Formula, Case, Functional, Shortest Co-N distance (center to ligand) [Å], Longest Co-N distance (center to ligand) [Å], Smallest N-Co-N angle [degrees], Largest N-Co-N angle [degrees]
gaseous Co(NH2)(iPr-amd), "name: amido(N,N'-diisopropylacetamidinato)cobalt", ωB97X-D3(BJ), 1.830, 2.052, 66, 171